BBr3 adsorbate on the (101) surface of α-cristobalite SiO2 with a single silanol coverage of 4.9 per nm², coverage 0.61 per nm², intact by rev-vdW-DF2//r²SCAN+rVV10 (remark: the same calculation in r2SCAN+rVV10 missed its lab check) => adsorption energy, defined as E(adsorbate/surface) − E(surface) − E(free adsorbate) -0.69 eV